{"formula": "a-InGaZnO (In:Ga:Zn = 4:2:3)", "case": "In atom (with a share of the trapped electrons; neighbours O at 2.05, 2.18, 2.25, 2.29 and 2.35 Å; nearest metal In at 2.99 Å; 1.94 Å from the defect) at an O vacancy (charge 0; the missing O was bonded to 3 In and 1 Zn; nearest metals In at 1.9 Å, In at 2.2 Å, Zn at 2.3 Å, In at 2.3 Å and Zn at 3.2 Å)", "xc": "r²SCAN ΔSCF", "remark": "not checked against measurements; a learned potential made the glass; it may ionize in a larger cell", "In 3d core-level shift (CLS) from the mean In binding energy in the pristine film [eV]": -0.69}
{"formula": "amorphous form of InGaZnO₄", "case": "In atom (with a share of the trapped electrons; neighbours O at 2.09, 2.11, 2.18 and 2.39 Å; nearest metal In at 2.68 Å; 4.05 Å from the defect) at interstitial H (charge -1; as a hydroxyl; nearest metals Ga at 2.5 Å, Zn at 2.7 Å, In at 3.0 Å, In at 3.2 Å and Zn at 3.6 Å)", "xc": "LAK ΔSCF on r²SCAN geometries", "remark": "not checked against measurements; a learned potential made the glass; metals trap two of the electrons, and in HSE06 such forms are almost never as stable as charge +1; includes a lasting rearrangement of the glass; without the cell's charged background, about 0.2 eV higher per unit of positive charge", "In 3d core-level shift (CLS) from the mean In binding energy in the pristine film [eV]": -0.34}
{"formula": "a-InGaZnO (In:Ga:Zn = 4:1:1)", "case": "In atom (neighbours O at 2.08, 2.12, 2.18, 2.20, 2.23 and 2.37 Å; nearest metal Zn at 3.15 Å; 2.9 Å from the defect) at interstitial H (charge +1; as a hydroxyl; nearest metals In at 2.4 Å, In at 2.8 Å, In at 2.8 Å, In at 2.9 Å and Ga at 3.0 Å)", "xc": "r²SCAN ΔSCF", "remark": "not checked against measurements; a learned potential made the glass; without the cell's charged background, about 0.2 eV higher per unit of positive charge", "In 3d core-level shift (CLS) from the mean In binding energy in the pristine film [eV]": -0.14}
{"formula": "amorphous ternary oxide containing indium and gallium in a mole ratio of 3 to 1", "case": "In atom (neighbours O at 2.03, 2.08, 2.11, 2.12 and 2.31 Å; nearest metal In at 3.19 Å; 2.42 Å from the defect) at an O vacancy (charge +2; the missing O was bonded to 4 In; nearest metals In at 2.4 Å, In at 2.5 Å, In at 2.6 Å, In at 3.1 Å and In at 3.2 Å)", "xc": "r²SCAN ΔSCF", "remark": "not checked against measurements; a learned potential made the glass; includes a lasting rearrangement of the glass; without the cell's charged background, about 0.2 eV higher per unit of positive charge", "In 3d core-level shift (CLS) from the mean In binding energy in the pristine film [eV]": -0.03}